1. bcc Sn (Im-3m), at 3 GPa: PBEsol N(E) within ~0.2 eV of EF 0.543 states/eV per atom, average Fermi velocity 15.60 10⁵ m/s
2. Cu2Sc3Mg (P4/mmm): LDA N(E) within ~0.2 eV of EF 0.791 states/eV per atom
3. Zn3Ni2Ti (P4/mmm): AM05 N(E) within ~0.2 eV of EF 0.737 states/eV per atom
4. ε-TiO, +0.75% biaxial strain in the (0001) plane: HSE03 N(E) within ~0.2 eV of EF 0.079 states/eV per atom